Calculated properties

r2SCAN+rVV10 gives the clean W(110) surface after uptake of 14.2 S atoms/nm² (0.85 nm^2 surface supercell) (remark: a rebuilt layer, which a real surface needn't reach; from a provisional projection) a mean ICOHP of the intact back bonds to W before the modification (surface W bonded to 2 S of the added atoms) of -2.60 eV and a mean ICOHP of the intact back bonds to W after the modification (surface W bonded to 2 S of the added atoms) of -2.32 eV.